First-principles data

Rb2SiH5F in I4mm
functional: AM05
min. optical phonon freq. at Γ (imag. as negative): 78.11 1/cm

niobium diselenide in Pa-3
functional: LDA
enthalpy of formation: -0.46 eV atom⁻¹

ordered Ga0.75Al0.25Se0.625S0.375 in P3m1, +1.5% biaxial strain in the (0001) plane
functional: HSE06+D3
calculated minimum direct band gap: 2.057 eV
directional harmonic mean hole mass ⟨1/m_h*⟩⁻¹: 0.689 m_0
strain energy: 3.848 meV per atom
mean in-plane stress σ_∥ (positive = tensile): 1.888 GPa

Ba3HfMn2O9 in P-3m1, +4.5% shear strain between [0001] and [11-20]
functional: TASK
net spin moment: 0.00 μB/atom

trinickel silicide in Fm-3m, on the lattice of Fe3Si
functional: SCAN+rVV10
density of states within about 0.2 eV of the Fermi energy: 0.677 states/eV per atom
⟨v_F⟩: 4.517 10⁵ m/s
largest single-site spin moment (m_max): 0.000 μB

C10H12Sb2O4 in P-1
functional: HSE06+D3
volume: 12.2 Å^3/atom

YBiO2Se in Cmcm, +2.4% biaxial strain in the (100) plane, other dimensions held
functional: PET-OMAD-S (machine-learned potential)
strain energy: 11.24 meV per atom
mean in-plane stress σ_∥ (positive = tensile): 4.170 GPa

MnFe2Si3 in Cmmm
functional: r2SCAN+rVV10
density of states within about 0.2 eV of the Fermi energy: 0.433 states/eV per atom
near-E_F spin polarization: -44.16 %
largest single-site spin moment (m_max): 2.013 μB